* m-ZrO₂ (101) slab in vacuum (P21/c, 5 cation layers), bare: r²SCAN+rVV10 (remark: the same calculation in HSE06 missed its lab check; the k-mesh can miss a band edge) ionisation energy (from the bulk band edge, mean of both faces) 6.46 eV
* isolated slab with 5 metal-atom layers built from bulk P42/nmc Hf₀.₅Zr₀.₅O₂ in the (101) orientation, indexed on a 3.6 × 3.6 × 5.2 Å cell, Hf and Zr in alternate planes, 2×1 cell, bare: one-shot HSE06 on r²SCAN+rVV10 orbitals and geometries (remark: this method missed its lab check; the k-mesh can miss a band edge) ionisation energy (from the bulk band edge, mean of both faces) 8.34 eV
* free-standing (211) slab of antipolar orthorhombic (Pbca) HfO₂ with 5 cation layers, indexed on a 10.0 × 5.2 × 5.0 Å cell, in-plane lattice relaxed, with areas as cut, bare: r²SCAN+rVV10 (remark: not checked against measurements; the k-mesh can miss a band edge) ionisation energy (mean of both faces) 7.15 eV, electron affinity (mean of both faces) 2.80 eV, computed band gap (counting any surface states) 4.3 eV